We ran RPBE on Mn migration by the vacancy mechanism in Au (Fm-3m) (path: the lowest for long-range travel, on Au's site, paired with a vacancy of Au) and found that its E_mig is 0.67 eV. When W migration by the interstitial mechanism in Ti5Si3 (P63/mcm) is calculated with optB86b-vdW on r²SCAN geometries (remark: not checked against measurements), the migration energy along [001] is 0.86 eV, the 3D migration barrier is 3.04 eV, the highest saddle-point energy along the W diffusion path relative to bulk W is 3.59 eV, the E_int − E_min, with E_int for the true interstitial and E_min for the lowest-energy form, on a host site is 0.32 eV and the migration barrier for purely interstitial diffusion, without occupying a host lattice site is 0.54 eV. When diffusion of the Al vacancy along the coincidence interface of NiAl(110) with Ta-terminated WC-type TaN(0001) (near-coincidence 13:20 cell, rotated through 16.1°, TaN layer under 1.5% and -0.6% in-plane strain) is calculated with RPBE (remark: the same calculation in r2SCAN missed its lab check; an idealized interface; may depend on the cell's width), the migration energy along [001] is 2.15 eV, the migration energy along [1-10] is 2.15 eV, the lowest-direction migration energy relative to bulk is 0.50 eV and the migration barrier in the easiest direction minus the bulk's, plus the segregation energy is -0.64 eV. When an adsorbed Al atom on Al-terminated ScAl(100) (CsCl structure) (ideal bulk truncation, energetically most favorable termination) is calculated with r²SCAN (remark: this method missed its lab check on pure metals' adatoms), the energy barrier to migration is 0.23 eV and the ΔE_f + ΔE_m for diffusive transport, stoichiometric crystal at 300 °C is 1.36 eV. We ran r²SCAN on an adsorbed Pd atom on Pd/Si-terminated Pd2Si(10-10) (Fe2P structure) (ideal bulk truncation, energetically most favorable termination) (remark: this method missed its lab check on pure metals' adatoms; the crystal distorts easily, so it may depend on the cell) and found that its migration energy along [001] is 0.67 eV and its E_a of diffusion ∥ [001], formation energy included, stoichiometric crystal at 300 °C is 0.96 eV. We ran PBEsol on r²SCAN geometries on silicon diffusion via vacancies in vanadium aluminium carbide (V2AlC) (P63/mmc) (replacing aluminum, with an aluminum-site vacancy as its partner) (remark: not checked against measurements; activation energies built on it missed their lab check) and found that its barrier to migration parallel to the (001) plane is 0.85 eV and its peak energy of the highest impurity–vacancy exchange step, measured from the most strongly bound impurity–vacancy pair is 0.69 eV. When cobalt hopping between interstitial positions in titanium mononitride (TiN) (Fm-3m) is calculated with r²SCAN (remark: not checked against measurements), the 3D migration barrier is 1.13 eV and the highest saddle-point energy along the Co diffusion path relative to bulk Co is 7.29 eV. When diffusion of the Si self-interstitial along the coincidence interface of C54 TiSi2(001) with Si-terminated 3C-SiC(111) (interface built from 3 and 7 surface cells respectively, rotated 10.7° relative to each other, SiC strain components 1.6% and 1%, shortest cell edge a and longest c) is calculated with GGA-PBEsol (remark: the same calculation in r2SCAN missed its lab check; an idealized interface; may depend on the cell's width), the migration energy along [110] is 0.87 eV, the migration activation energy in-plane, at right angles to [110] is 0.87 eV, the lowest-direction migration energy relative to bulk is 0.77 eV and the migration barrier in the easiest direction minus the bulk's, plus the segregation energy is 0.26 eV. We ran r²SCAN on the Zr adatom on Al-terminated D023 Al3Zr(112) (ideal cut, lowest-energy termination) (remark: this method missed its lab check on pure metals' adatoms; a lower path may exist; may include the magnetism of the slab's underside; uses lower magnetic states in which it wasn't relaxed) and found that its migration barrier perpendicular to [-110] is 2.03 eV and its effective diffusion barrier across [-110], formation energy plus migration barrier, stoichiometric crystal at 300 °C is 3.73 eV. When diffusion of the Ni vacancy in bulk MnP-type NiSi is calculated with GGA-PBEsol (remark: not checked against measurements), the E_mig is 2.02 eV. When diffusion of the Cu vacancy along the (112)[1-10] symmetric tilt grain boundary in θ-CuAl2 is calculated with r²SCAN (remark: not checked against measurements), the migration energy along [1-10] is 1.40 eV, the migration energy along [11-1] is 1.40 eV, the lowest-direction migration energy relative to bulk is 0.56 eV and the migration barrier in the easiest direction minus the bulk's, plus the segregation energy is -0.23 eV. When the Rh vacancy on Si-terminated B20 RhSi(111) (ideal bulk truncation, energetically most favorable termination) is calculated with GGA-PBEsol (remark: the same calculation in r2SCAN missed its lab check on pure metals' adatoms; a lower path may exist; this ideal face wouldn't be stable in equilibrium), the energy barrier to migration is 2.33 eV and the ΔE_f + ΔE_m for diffusive transport, stoichiometric crystal at 300 °C is 4.08 eV. When magnesium hopping between interstitial positions in anatase titania (path: the lowest for long-range travel, charge +2) is calculated with GGA-PBEsol (remark: not checked against measurements), the E_mig is 0.58 eV, the migration volume (positive if pressure raises the barrier) is 2.3 Å3, the slope of migration energy vs. tensile biaxial strain in the (001) plane is 70 meV/%, the minimum strain derivative of the migration barrier over orientations, uniaxial stress along [100] (tensile strain positive) is -58 meV/% and the highest change in migration barrier per unit tensile strain over all orientations, uniaxial stress along [100] is 116 meV/%. When aluminum hopping between interstitial positions in tantalum heminitride (Ta2N) (P-31m) is calculated with HSE06 on r²SCAN geometries (remark: not checked against measurements; a hybrid on so coarse a k-mesh is unreliable in a metal), the barrier to migration parallel to the (001) plane is 1.93 eV. When tungsten hopping between interstitial positions in dimolybdenum nitride (Mo2N) (I41/amd) is calculated with r²SCAN (remark: not checked against measurements; the host's order may not be its lowest; the perfect host can distort, which makes this less sure; a lower, rearranged form of the interstitial may be missing; a lower path may be missing), the migration energy along [010] is 0.74 eV, the upper limit on the migration energy for diffusion in all three dimensions is 0.88 eV, the highest saddle-point energy along the W diffusion path relative to bulk W is 7.71 eV and the migration barrier for purely interstitial diffusion, without occupying a host lattice site is 0.67 eV. When As migration by the vacancy mechanism in 4H-SiC (P63mc) (path: the lowest for long-range travel within one plane, on Si's site, paired with a vacancy of Si, charge -2) is calculated with r²SCAN (remark: not checked against measurements), the E_mig is 2.95 eV. When the Pd adatom on the Si-terminated (011) surface of MnP-type PdSi (ideal bulk truncation, energetically most favorable termination) is calculated with r²SCAN (remark: this method missed its lab check on pure metals' adatoms; this ideal face wouldn't be stable in equilibrium), the migration energy along [100] is 0.79 eV, the E_a of diffusion ∥ [100], formation energy included, stoichiometric crystal at 300 °C is 2.02 eV, the migration barrier perpendicular to [100] is 0.70 eV and the effective diffusion barrier across [100], formation energy plus migration barrier, stoichiometric crystal at 300 °C is 1.93 eV. When diffusion of the Ru vacancy along the coincidence interface of RuAl(110) with Ta-terminated WC-type TaN(0001) (near-coincidence 6:10 cell, rotated through 24.7°, TaN layer under 1.6% and -0.5% in-plane strain) is calculated with GGA-PBEsol (remark: the same calculation in r2SCAN missed its lab check; an idealized interface), the migration energy along [001] is 2.12 eV, the migration energy along [1-10] is 2.12 eV, the lowest-direction migration energy relative to bulk is -0.07 eV and the migration barrier in the easiest direction minus the bulk's, plus the segregation energy is -0.38 eV. We ran RPBE on the Hf vacancy defect on the CuAl2-type Hf2Si(211) surface terminated by both Hf and Si atoms (ideal bulk truncation, energetically most favorable termination) (remark: the same calculation in r2SCAN missed its lab check on pure metals' adatoms; its lowest form is Si vacancy plus Si on Hf's site; this ideal face wouldn't be stable in equilibrium) and found that its migration energy along [-111] is 2.16 eV, its E_a of diffusion ∥ [-111], formation energy included, stoichiometric crystal at 300 °C is 2.71 eV and its migration barrier along [-111] relative to the lowest metastable state on the path is 2.00 eV. When cobalt hopping between interstitial positions in zinc-blende SiGe (F-43m) (an ordered alloy, path: the lowest for long-range travel, charge +1) is calculated with HSE (remark: not checked against measurements), the E_mig is 0.75 eV. We ran r²SCAN on the Al adatom on Al/Ni-terminated D513 Ni2Al3(01-11) (ideal cut, lowest-energy termination) (remark: this method missed its lab check on pure metals' adatoms; this ideal face wouldn't be stable in equilibrium) and found that its migration energy along [100] is 0.49 eV, its E_a of diffusion ∥ [100], formation energy included, stoichiometric crystal at 300 °C is 0.77 eV, its migration barrier perpendicular to [100] is 0.70 eV and its effective diffusion barrier across [100], formation energy plus migration barrier, stoichiometric crystal at 300 °C is 0.97 eV. When manganese diffusion via vacancies in nickel monoaluminide (NiAl) (Pm-3m) (replacing aluminum, with an aluminum-site vacancy as its partner) is calculated with RPBE on r²SCAN geometries (remark: not checked against measurements; activation energies built on it missed their lab check), the 3D migration barrier is 1.89 eV and the peak energy of the highest impurity–vacancy exchange step, measured from the most strongly bound impurity–vacancy pair is 1.89 eV. When Si vacancy in HfSi (Pnma) is calculated with r²SCAN (remark: this method missed its lab check on diffusion in compounds), the migration barrier along the a axis is 3.58 eV, the diffusion activation energy Q along the a axis, defect formation plus migration, stoichiometric composition at 300 °C is 5.84 eV, the migration barrier along b is 0.96 eV, the b-axis diffusion activation energy, E_f + E_m, stoichiometric crystal at 300 °C is 3.22 eV, the c-axis migration barrier is 3.58 eV and the defect formation energy plus migration barrier along the c axis, stoichiometric crystal at 300 °C is 5.84 eV. When F migration by the vacancy mechanism in θ-Al2O3 (C2/m) (path: the lowest for long-range travel along one line, on O's site, paired with a vacancy of O, charge +1) is calculated with GGA-PBEsol (remark: not checked against measurements), the E_mig is 3.32 eV, the migration volume (positive if pressure raises the barrier) is 3.4 Å3, the slope of migration energy vs. tensile biaxial strain in the (001) plane is -64 meV/% and the change in migration barrier per unit tensile strain, uniaxial stress along [100] is 41 meV/%.